LaScO$_2$S in P4mm, no. 99; WC; atomic volume 18 Å3/atom
MoPt$_5$ in Cmmm, no. 65, in the FePt$_5$ lattice; DFT (PBEsol); min. optical phonon freq. at Γ (imag. as negative) 106.6 cm-1
Ga3AlPAs3 in Pmm2, +1.5% biaxial strain in the (001) plane, other dimensions held; DFT-LDA; strain energy E$_s$ 5.258 meV atom⁻¹; mean biaxial stress (tension positive) 2.539 GPa
Ta$_4$WCr in P4/mmm, no. 123; PET-OMat-S (machine-learned potential); E$_f$ 0.0 eV/atom
Ga$_3$AlP$_2$Bi$_2$ in P3m1, no. 156; OFR2; E$_f$ -0.1 eV/atom
Y$_2$NBi in P4/nmm, no. 129, biaxial ε$_∥$ = +2%, (110) plane; HSE06 hybrid DFT; atomic volume 24 Å3/atom
SrMgAl$_4$ in Cmmm, no. 65; r2SCAN meta-GGA; atomic volume 22 Å3/atom
Hf$_3$ZrSe$_8$ in P2/m, no. 10; r2SCAN meta-GGA; min. optical phonon freq. at Γ (imag. as negative) 48.59 cm-1; mean phonon thermal conductivity κ$_{ph}$ at a temperature of 300 K 2.590 W/m-K; direction-averaged lattice contribution to the thermal conductivity at room temperature with every element isotopically pure 2.616 W/m-K
Ag$_2$AlBO$_4$ in I$\bar{4}$, no. 82; DFT (PBEsol) (remark: without LO-TO splitting); highest optical phonon frequency at Γ 893 cm-1
KNa$_2$LaI$_6$ in R3, no. 146, biaxial ε$_∥$ = +1.5%, (0001) plane; DFT (PBEsol); theoretical energy band gap 3.2 eV
BeCd$_2$ZnS$_4$ in R3m, no. 160; DFT (PBEsol) (remark: doubtful); lattice contribution to the c-axis thermal conductivity at room temperature 2.683 W/m-K
LiTaPtZn in F$\bar{4}$3m, no. 216; revM11; theoretical minimum direct energy gap 6.126 eV
Cs2AuCl in Cmcm; DFT (PBEsol); directional harmonic mean hole mass ⟨1/m$_h$*⟩⁻¹ 0.413 mₑ; Hill shear modulus 6.37 GPa; VRH Young's modulus 16.44 GPa; Poisson's ratio (Voigt–Reuss–Hill average) 0.291; polycrystalline longitudinal sound velocity 2.044 km s⁻¹
Hf2InC in R3m; vdW-DF-cx; atomic volume 17 Å3/atom
Be$_3$CdSe$_4$ in P$\bar{4}$3m, no. 215; PET-OMat-S+D3(BJ) (machine-learned potential); energy of mixing ΔE$_{mix}$ (reference states: BeSe and CdSe, both in space group F$\bar{4}$3m) 92.13 meV atom⁻¹
Hf$_3$Te$_2$ in I4/mmm, no. 139, +4.5% uniaxial deformation along [100]; rVV10; atomic volume 26 Å3/atom
BSCl in P2$_1$/m, no. 11; PET-MAD-S 1.6+D3(BJ) (machine-learned potential); min. optical phonon freq. at Γ (imag. as negative) 81.67 cm-1
BeCd$_3$Te$_4$ in Cm, no. 8; r2SCAN meta-GGA; bulk modulus K 43 GPa
NaLiSc$_2$Te$_4$ in I$\bar{4}$, no. 82; HISS; theoretical energy band gap 3.0 eV
Cs2KZrOH5 in I4mm; HSE06 hybrid DFT; min. optical phonon freq. at Γ (imag. as negative) 54.13 cm-1
Ca$_3$BiBrCl$_2$ in P4/mmm, no. 123; r2SCAN meta-GGA; directional harmonic mean hole mass ⟨1/m$_h$*⟩⁻¹ 0.360 mₑ
HfCuGa$_2$ in P4/mmm, no. 123; r2SCAN meta-GGA; in-plane ρ$_0$ × λ (⊥ c) 16.38 10⁻¹⁶ Ω m²; c-axis resistivity–mean free path product 11.30 10⁻¹⁶ Ω m²
AlGa$_3$NAs$_3$ in Pm, no. 6; r2SCAN meta-GGA; density of electronic states g(E) within roughly 0.2 eV on either side of the Fermi level 0.020 states/eV per atom
Pd$_2$NiSn in P4/mmm, no. 123; r2SCAN meta-GGA; density of electronic states g(E) within roughly 0.2 eV on either side of the Fermi level 0.427 states/eV per atom; average electron speed at the Fermi level 1.893 10⁵ m/s